Calculated properties

| Formula | System | Functional | Remark | EB(Hf 4f7/2) (adsorbate-free surface E_vac = 0, calibrated to one experimental line) [eV] |
|---|---|---|---|---|
| monoclinic HfO2(-111) fluorinated to 18.3 F atoms/nm² | surface Hf atom (bonded to 4 F and 4 O; 2.3 Å below the adsorbate-free surface's top heavy atom; one of 4 alike) beside intact adsorbed NMe3, 0.76 nm⁻² coverage | r²SCAN ΔSCF on r²SCAN+rVV10 geometries | its lab check passed, but had no case like this; the surface is metastable, as it has a lower form; its calibration, in a metal, may not carry over; a bond of the surface opens; less sure for a transition metal in a compound | 24.80 |